formula  system  functional  remark  lower bound of log10 of the TiSi₂(001)-to-SiO₂ uptake-rate ratio at 150 °C  lower bound of log10 of the TiSi₂(001)-to-SiO₂ uptake-rate ratio at 250 °C  lower bound of log10 of the TiSi₂(001)-to-SiO₂ uptake-rate ratio at 350 °C  log10 of the TiSi₂(001)/SiO₂ uptake rate ratio, upper limit, at 150 °C  log10 of the TiSi₂(001)/SiO₂ uptake rate ratio, upper limit, at 250 °C  log10 of the TiSi₂(001)/SiO₂ uptake rate ratio, upper limit, at 350 °C
clean C54-type TiSi₂(001) in comparison with amorphous SiO₂ at a surface OH concentration of 4.1 per nm²  initial uptake of RuO4 with no inhibitor, 10 Pa precursor partial pressure  transition-state theory on r²SCAN+rVV10 (no better than guessing on published processes)  this method missed its lab check on sticking probabilities; first steps on ideal surfaces, not a film's selectivity; one patch of a glass that a learned potential made; the limits are for a further step that takes 1 s or no time; the slab has a lower form; this approach missed its lab check on selectivity; uptake on TiSi2(001) may be too high  11.3  10.0  9.1  23.4  22.0  21.1